First-principles data

| compound | space group | method | result |
|---|---|---|---|
| Lu7As3Se6 | P-31m | r2SCAN | mass density 7.84 g cm⁻³; decomposition energy ΔE_d (compound minus competing phases) 7 meV atom⁻¹; cohesive energy (E_coh) 5.32 eV/atom |
| ErPdSb | P63mc, No. 186 | r2SCAN | mass density 9.95 g cm⁻³; decomposition energy ΔE_d (compound minus competing phases) 72 meV atom⁻¹; DOS(E_F) 0.08 per eV per atom |
| WMn4Sb4 | I4/m, No. 87 | r2SCAN | mass density 7.82 g cm⁻³; decomposition energy ΔE_d (compound minus competing phases) 178 meV atom⁻¹; cohesive energy (E_coh) 3.48 eV/atom; DOS(E_F) 0.36 per eV per atom |
| Fe3Co4Zn | R-3m, No. 166 | r2SCAN | mass density 8.57 g cm⁻³; decomposition energy ΔE_d (compound minus competing phases) 21 meV atom⁻¹; cohesive energy (E_coh) 4.45 eV/atom; DOS(E_F) 0.46 per eV per atom |
| GeTa10Mo6Se31 | R3m, No. 160 | r²SCAN+rVV10 | mass density 7.84 g cm⁻³; decomposition energy ΔE_d (compound minus competing phases) 44 meV atom⁻¹; cohesive energy (E_coh) 5.13 eV/atom; DOS(E_F) 0.32 per eV per atom |
| Ca2PBr | R-3m, No. 166 | r²SCAN+rVV10 | mass density 2.98 g cm⁻³; cohesive energy (E_coh) 4.17 eV/atom |
| BaMgO2 | P3121, No. 152 | r2SCAN | mass density 4.74 g cm⁻³; decomposition energy ΔE_d (compound minus competing phases) 55 meV atom⁻¹; cohesive energy (E_coh) 5.17 eV/atom |
| MgBeTe2 | Pna21, No. 33 | r²SCAN+rVV10 | mass density 4.35 g cm⁻³; decomposition energy ΔE_d (compound minus competing phases) 36 meV atom⁻¹; cohesive energy (E_coh) 3.37 eV/atom |